Simulation summary

TPSS gives GeSn₄ in R3̄m, rhombohedral a theoretical bandgap energy of 0.00 eV.

Experimentally, Ga2O3 (C2/m) has a band gap of 4.9 eV (direct). PBE predicts that β-gallium oxide in C2/m, monoclinic has a theoretical bandgap energy of 2.25 eV.